- ordered GeSe0.25S0.75, atomically thin sheet: HSEsol (remark: doubtful: it includes the strain energy of another functional's geometry) E_mix (reference: GeSe and GeS sheets of the same type) 4.298 meV/atom